Ti4Mn3Pt in Pmmm
functional: r²SCAN
EFG tensor eigenvalue Vzz for Pt: 24.5 ×10²¹ V/m²
ηQ(Pt): 0.11

monoclinic Pt2Pd2IrFe2 in C2/m, No. 12
functional: r²SCAN
EFG tensor eigenvalue Vzz for Pt: -2.95 ×10²¹ V/m²
ηQ(Pt): 0.98

SrPt2ZnGa2 in P-3m1
functional: r²SCAN
EFG tensor eigenvalue Vzz for Pt: 10.8 ×10²¹ V/m²
ηQ(Pt): 0.00

tetragonal In2Ba4P in I4/mmm, No. 139
functional: r²SCAN
EFG tensor eigenvalue Vzz for Ba: 8.77 ×10²¹ V/m²
ηQ(Ba): 0.01
Ba NQCC (absolute value): 50.0 MHz
frequency of the uppermost Ba NQR line: 25.0 MHz
EFG tensor eigenvalue Vzz for In: -14.8 ×10²¹ V/m²
ηQ(In): 0.00

tetragonal Ir4TaSr2Ge3 in P-4m2, No. 115
functional: r²SCAN
EFG tensor eigenvalue Vzz for Ta: 1.69 ×10²¹ V/m²

monoclinic Ga2Hg2Br7 in Cm, No. 8
functional: r2SCAN+rVV10
EFG tensor eigenvalue Vzz for Hg: -14.8 ×10²¹ V/m²
ηQ(Hg): 0.07
Hg NQCC (absolute value): 139 MHz
frequency of the uppermost Hg NQR line: 69.5 MHz

rhombohedral AuPt2Ni in R-3m, No. 166
functional: r²SCAN
EFG tensor eigenvalue Vzz for Pt: 7.94 ×10²¹ V/m²
ηQ(Pt): 0.00

Hg3ZrS2F6 in P-3m1
functional: r²SCAN
EFG tensor eigenvalue Vzz for Hg: -60.0 ×10²¹ V/m²
ηQ(Hg): 0.16
Hg NQCC (absolute value): 561 MHz
frequency of the uppermost Hg NQR line: 282 MHz